First-principles data

Formula	Symmetry	Theory	Result
Ho₂RhSi₃(101̄1) surface	P6₃/mmc	r2SCAN meta-GGA	surface energy σ 1.4 J m-2
Y₄Te₃S₄	C2/m	HSE06 hybrid DFT	computed VBM–CBM gap 1.6 eV